DFT results

formula, system, theory, remark, defect relaxation volume for q = 0 [Å³]
zinc-blende SiGe, "tin interstitial (Sn(i)), an ordered alloy, in the lowest form on its migration path", GGA-PBEsol, a rival form or path lies close; not checked against measurements, 26.0